We ran r2SCAN + Boltzmann transport with a constant mean free path on pyrite-type RhSe₂ (Pa3̄) (r2SCAN-optimized geometry) (remark: this method missed its lab check) and found that its ordinary weak-field Hall coefficient at 295 K (negative if electron-like) is -2.26 ×10⁻¹⁰ m³/C.
When the Ir-Bi compound IrBi₂ (P2₁/c) (structure optimized with r2SCAN, axes chosen so that c > a > b) is calculated with r2SCAN + Boltzmann transport with a constant mean free path (remark: this method missed its lab check; without dispersion, so weakly bound layers or chains may lie too far apart; the bands' parts of the mean Hall coefficient nearly cancel, so unequal scattering could change even its sign; so anisotropic that a polycrystal's value can lie far from the mean), the ordinary weak-field Hall coefficient at 295 K (negative if electron-like) (averaged over directions) is 19.6 ×10⁻¹⁰ m³/C.
When LaPd₃S₄ (lanthanum palladium sulfide) (Pm3̄n) (r2SCAN-optimized geometry) is calculated with HSE06 + Boltzmann transport with a constant relaxation time (remark: the same calculation in r2SCAN missed its lab check on Hall coefficients for a constant mean free path; the mean Hall coefficient's sign depends on the scattering that is assumed), the ordinary weak-field Hall coefficient at 295 K (negative if electron-like) is -4.77 ×10⁻¹⁰ m³/C.
When the Zr-Cd compound Zr₂Cd (I4/mmm) (r2SCAN-optimized geometry) is calculated with r2SCAN + Boltzmann transport with a constant relaxation time (remark: this method missed its lab check on Hall coefficients for a constant mean free path; a component's sign depends on the scattering that is assumed), the ordinary weak-field Hall coefficient at 295 K (negative if electron-like) (field along a) is 6.77 ×10⁻¹⁰ m³/C, the ordinary weak-field Hall coefficient at 295 K (negative if electron-like) (field along c) is -0.804 ×10⁻¹⁰ m³/C and the ordinary weak-field Hall coefficient at 295 K (negative if electron-like) (averaged over directions) is 4.25 ×10⁻¹⁰ m³/C.
We ran HSE06 + Boltzmann transport with a constant mean free path on the Ca-Ni-In compound CaNiIn₄ (Cmcm) (relaxed using the r2SCAN functional, a the shortest axis and b the longest) (remark: the same calculation in r2SCAN missed its lab check) and found that its ordinary weak-field Hall coefficient at 295 K (negative if electron-like) (field along a) is 1.18 ×10⁻¹⁰ m³/C, its ordinary weak-field Hall coefficient at 295 K (negative if electron-like) (field along b) is 1.22 ×10⁻¹⁰ m³/C, its ordinary weak-field Hall coefficient at 295 K (negative if electron-like) (field along c) is 3.92 ×10⁻¹⁰ m³/C and its ordinary weak-field Hall coefficient at 295 K (negative if electron-like) (averaged over directions) is 2.10 ×10⁻¹⁰ m³/C.
We ran HSE06 + Boltzmann transport with a constant mean free path on Pd₅SnP (palladium tin phosphide) (P4/mmm) (r2SCAN-optimized geometry) (remark: the same calculation in r2SCAN missed its lab check; the mean Hall coefficient's sign depends on the scattering that is assumed) and found that its ordinary weak-field Hall coefficient at 295 K (negative if electron-like) (field along a) is -1.00 ×10⁻¹⁰ m³/C, its ordinary weak-field Hall coefficient at 295 K (negative if electron-like) (field along c) is -3.11 ×10⁻¹⁰ m³/C and its ordinary weak-field Hall coefficient at 295 K (negative if electron-like) (averaged over directions) is -1.70 ×10⁻¹⁰ m³/C.
We ran PBEsol + Boltzmann transport with a constant mean free path on HfNi₂Si₂ (hafnium nickel silicide) (I4/mmm) (r2SCAN-optimized geometry) (remark: the same calculation in r2SCAN missed its lab check) and found that its ordinary weak-field Hall coefficient at 295 K (negative if electron-like) (field along a) is 1.03 ×10⁻¹⁰ m³/C, its ordinary weak-field Hall coefficient at 295 K (negative if electron-like) (field along c) is 0.156 ×10⁻¹⁰ m³/C and its ordinary weak-field Hall coefficient at 295 K (negative if electron-like) (averaged over directions) is 0.741 ×10⁻¹⁰ m³/C.
When LaAlSi₂ (lanthanum aluminum silicide) (P3̄m1) (r2SCAN-optimized geometry) is calculated with LAK + Boltzmann transport with a constant relaxation time (remark: the same calculation in r2SCAN missed its lab check on Hall coefficients for a constant mean free path; so anisotropic that a polycrystal's value can lie far from the mean), the ordinary weak-field Hall coefficient at 295 K (negative if electron-like) (field along a) is -0.882 ×10⁻¹⁰ m³/C, the ordinary weak-field Hall coefficient at 295 K (negative if electron-like) (field along c) is -5.57 ×10⁻¹⁰ m³/C and the ordinary weak-field Hall coefficient at 295 K (negative if electron-like) (averaged over directions) is -2.44 ×10⁻¹⁰ m³/C.
When LaNi₄Si (lanthanum nickel silicide) (Cmmm) (relaxed using the r2SCAN functional, c the shortest axis and b the longest) is calculated with HSE06 + Boltzmann transport with a constant relaxation time (remark: the same calculation in r2SCAN missed its lab check on Hall coefficients for a constant mean free path), the ordinary weak-field Hall coefficient at 295 K (negative if electron-like) (field along a) is 1.02 ×10⁻¹⁰ m³/C, the ordinary weak-field Hall coefficient at 295 K (negative if electron-like) (field along b) is 1.77 ×10⁻¹⁰ m³/C, the ordinary weak-field Hall coefficient at 295 K (negative if electron-like) (field along c) is -4.31 ×10⁻¹⁰ m³/C and the ordinary weak-field Hall coefficient at 295 K (negative if electron-like) (averaged over directions) is -0.509 ×10⁻¹⁰ m³/C.
We ran r2SCAN + Boltzmann transport with a constant relaxation time on BaIr2B2 (I4/mmm) (r2SCAN structure) (remark: this method missed its lab check on Hall coefficients for a constant mean free path) and found that its ordinary weak-field Hall coefficient at 295 K (negative if electron-like) (field along a) is -10.3 ×10⁻¹⁰ m³/C, its ordinary weak-field Hall coefficient at 295 K (negative if electron-like) (field along c) is 10.1 ×10⁻¹⁰ m³/C and its ordinary weak-field Hall coefficient at 295 K (negative if electron-like) (averaged over directions) is -3.47 ×10⁻¹⁰ m³/C.
When ZrIrSi (zirconium iridium silicide) (Pnma) (structure optimized with r2SCAN, axes chosen so that c > a > b) is calculated with r2SCAN + Boltzmann transport with a constant mean free path (remark: this method missed its lab check; the mean Hall coefficient's sign depends on the scattering that is assumed; the bands' parts of the mean Hall coefficient nearly cancel, so unequal scattering could change even its sign), the ordinary weak-field Hall coefficient at 295 K (negative if electron-like) (field along a) is -0.892 ×10⁻¹⁰ m³/C, the ordinary weak-field Hall coefficient at 295 K (negative if electron-like) (field along b) is 1.71 ×10⁻¹⁰ m³/C, the ordinary weak-field Hall coefficient at 295 K (negative if electron-like) (field along c) is -0.669 ×10⁻¹⁰ m³/C and the ordinary weak-field Hall coefficient at 295 K (negative if electron-like) (averaged over directions) is 0.051 ×10⁻¹⁰ m³/C.
When MoNi4 (I4/m) (r2SCAN structure) is calculated with r2SCAN with spin–orbit coupling + Boltzmann transport with a constant relaxation time (remark: the same calculation in r2SCAN missed its lab check on Hall coefficients for a constant mean free path), the ordinary weak-field Hall coefficient at 295 K (negative if electron-like) (field along a) is 3.41 ×10⁻¹⁰ m³/C, the ordinary weak-field Hall coefficient at 295 K (negative if electron-like) (field along c) is 0.629 ×10⁻¹⁰ m³/C and the ordinary weak-field Hall coefficient at 295 K (negative if electron-like) (averaged over directions) is 2.48 ×10⁻¹⁰ m³/C.
We ran HSE06 + Boltzmann transport with a constant mean free path on the Ca-Ni-In compound CaNiIn₂ (Cmcm) (relaxed using the r2SCAN functional, a the shortest axis and b the longest) (remark: the same calculation in r2SCAN missed its lab check; a component's sign depends on the scattering that is assumed) and found that its ordinary weak-field Hall coefficient at 295 K (negative if electron-like) (field along a) is -0.990 ×10⁻¹⁰ m³/C, its ordinary weak-field Hall coefficient at 295 K (negative if electron-like) (field along b) is 3.73 ×10⁻¹⁰ m³/C, its ordinary weak-field Hall coefficient at 295 K (negative if electron-like) (field along c) is -0.999 ×10⁻¹⁰ m³/C and its ordinary weak-field Hall coefficient at 295 K (negative if electron-like) (averaged over directions) is 0.582 ×10⁻¹⁰ m³/C.
When YPd (Cmcm) (r2SCAN structure, axes a < c < b) is calculated with r2SCAN + Boltzmann transport with a constant relaxation time (remark: this method missed its lab check on Hall coefficients for a constant mean free path; the mean Hall coefficient's sign depends on the scattering that is assumed; so anisotropic that a polycrystal's value can lie far from the mean), the ordinary weak-field Hall coefficient at 295 K (negative if electron-like) (field along a) is -0.590 ×10⁻¹⁰ m³/C, the ordinary weak-field Hall coefficient at 295 K (negative if electron-like) (field along b) is 0.283 ×10⁻¹⁰ m³/C, the ordinary weak-field Hall coefficient at 295 K (negative if electron-like) (field along c) is -0.625 ×10⁻¹⁰ m³/C and the ordinary weak-field Hall coefficient at 295 K (negative if electron-like) (averaged over directions) is -0.311 ×10⁻¹⁰ m³/C.
When beta1-NiZn (r2SCAN-optimized geometry) is calculated with HSE06 + Boltzmann transport with a constant relaxation time (remark: the same calculation in r2SCAN missed its lab check on Hall coefficients for a constant mean free path; so anisotropic that a polycrystal's value can lie far from the mean), the ordinary weak-field Hall coefficient at 295 K (negative if electron-like) (field along a) is -0.220 ×10⁻¹⁰ m³/C, the ordinary weak-field Hall coefficient at 295 K (negative if electron-like) (field along c) is 1.37 ×10⁻¹⁰ m³/C and the ordinary weak-field Hall coefficient at 295 K (negative if electron-like) (averaged over directions) is 0.311 ×10⁻¹⁰ m³/C.
We ran r2SCAN + Boltzmann transport with a constant mean free path on bcc Nb (r2SCAN-optimized geometry) (remark: this method missed its lab check) and found that its ordinary weak-field Hall coefficient at 295 K (negative if electron-like) is 0.949 ×10⁻¹⁰ m³/C.